crystal	symmetry	system	theory	remark	enthalpy of formation [eV/atom]
Y₂TaP₃O	Immm, No. 71	-	DFT-r2SCAN	-	-1.57
gallium niobate	Pnc2, No. 30	-	DFT-PBEsol	-	-2.42
ScV₂Ga₄	I4/mmm, No. 139	-	vdW-DF-cx	doubtful: it includes the strain energy of another functional's geometry	-0.43
Ba₃HfZr₂As₆	C2/m, No. 12	-	DFT-PBEsol	-	-1.11
Sn₃NbN	Pm-3m, No. 221	-	revTPSS	-	0.48
BeCu2GeSe4	I-42m	-	DFT-r2SCAN	-	-0.43
SrCaLa₂Ag₂Se₆	Pm, No. 6	-	DFT-HSE06	-	-1.73
Cs₂CdZnF₆	Fm-3m, No. 225	-	PET-MAD-S 1.6 (machine-learned potential)	-	-2.78
ZrV2SnSe8	P-3m1	spins ferromagnetic	DFT (LDA)	doubtful: it includes the strain energy of another functional's geometry	-0.72
PdCoNi₂B₄	Pm, No. 6	-	PET-OMat-S (machine-learned potential)	-	-0.17
Nb6AgPd3	Amm2	-	r2SCAN+SOC	-	-0.17
YAu₄Hg₂	I4/mmm, No. 139	-	DFT-PBEsol	-	-0.36